DFT results

Q: What does r²SCAN+rVV10 give for MoSeTe (space group P63mc)?
A: The calculated widest gap near the Fermi level is 0.643 eV and the calculated gap between filled and empty levels is 0.643 eV.

Q: What does PBE0@PBE give for trigonal As2Cd2Sr (space group P-3m1, no. 164)?
A: The calculated widest gap near the Fermi level is 1.408 eV and the calculated gap between filled and empty levels is 1.408 eV.

In the lab, undoped Nb2O5 (phase not stated) shows a band gap of 3.4 eV (approximate).
Q: What does HSE06@PBE give for N incorporated on the O sublattice (NO) (next to 3 Nb) in B-niobium pentoxide (1 in 20) (remark: doubtful)?
A: The calculated widest gap near the Fermi level is 2.483 eV.

Measurements on undoped WO3 (monoclinic I (γ-WO3), P21/c) find a band gap of 2.71 eV (powder, quasi-cubic crystals, mixed {002}, {200}, {020} facets).
Task: estimate the hybrid DFT (HSE06) result for a neutral W monovacancy (VW) in tetragonal tungsten trioxide (space group P4/nmm, no. 129) (32-atom cell).
Answer: calculated widest gap near the Fermi level 0.495 eV, calculated gap between filled and empty levels 0.000 eV, net spin moment of the cell 6 μB and largest spin moment on one atom 2.155 μB

Q: What does PBE0 give for Ti incorporated on the Zr sublattice (TiZr) in trigonal Hf2Se6Zr (space group P-3m1, no. 164) (1 in 4)?
A: The calculated widest gap near the Fermi level is 1.247 eV and the calculated gap between filled and empty levels is 1.247 eV.

Q: What does DFT (LDA) give for Al incorporated on the Ge sublattice (AlGe) in orthorhombic ordered Ge0.5Si0.5O2 (space group C2221, no. 20) (1 in 4)?
A: The calculated widest gap near the Fermi level is 4.317 eV and the calculated gap between filled and empty levels is 0.029 eV.

Experimentally, undoped BaO (Fm-3m) has a band gap of 3.9 eV.
Q: What does DFT-PBE give for La incorporated on the Ba sublattice (LaBa) in rock-salt barium oxide (space group Fm-3m, no. 225) (1 in 16) (remark: doubtful: the moment doesn't fit the electron count, so bands are partly filled on this k-mesh)?
A: The calculated widest gap near the Fermi level is 1.982 eV and the calculated gap between filled and empty levels is 0.000 eV.

Task: estimate the HSEsol result for tetragonal ordered Zr0.75Ti0.25O2 (space group I-42m, no. 121).
Answer: calculated widest gap near the Fermi level 5.006 eV and calculated gap between filled and empty levels 5.006 eV